Ti3AuN in Cmcm, P substituting for N, 1 in 6 by GGA-PBEsol → substitution energy E_sub 2.75 eV
hexagonal CaCuSb in P6₃/mmc, point defect Hᵢ⁰, supercell of 24 atoms by GGA-PBEsol (remark: doubtful: the average over energy may be far from the value at the Fermi level itself, and can even change the other way) → D(E) averaged from about 0.4 eV below to about 0.4 eV above E_F 0.172 states/eV per atom